First-principles data

| Formula | Space group | System | Method | Remark | Magnetic moment [μB per atom] |
|---|---|---|---|---|---|
| cubic ZnMnIn2F6 | Fm-3m | under uniaxial strain of -3% in the [110] direction | N12 | - | 0.50 |
| tetragonal Ni4MnY2Sb3 | P-4m2 | - | PBEsol | - | 0.37 |
| tetragonal RhRb3O4 | I4/mmm | under uniaxial strain of -3% in the [100] direction | v2-sregTM | - | 0.25 |
| orthorhombic Cu5Co6Nb | Cmmm | in the NbCo6Al5 lattice | PBEsol | - | 0.46 |
| tetragonal Fe2Mn4GeSi | P-4m2 | biaxially strained by -3.6% in the (001) plane | PBEsol | doubtful | 0.52 |
| Mn4Se3S | P-43m | on the lattice of Mg4Se3S | PBEsol | - | 2.48 |
| tetragonal TlFe5 | P4/mmm | - | BLYP | - | 1.97 |
| trigonal V2SnTe3Se3 | P3m1 | - | rev-vdW-DF2 | - | 0.25 |
| cubic CoSr2PO6 | Fm-3m | - | r²SCAN | - | 0.40 |
| cubic RuAgRb2F6 | Fm-3m | - | r²SCAN | - | 0.10 |
| AlMn2B2 MAB phase | - | biaxially strained by +1.2% in the (100) plane | optPBE-vdW | - | 0.16 |
| rhombohedral H4MnAs3NS6 | R3 | - | r²SCAN+rVV10 | - | 0.33 |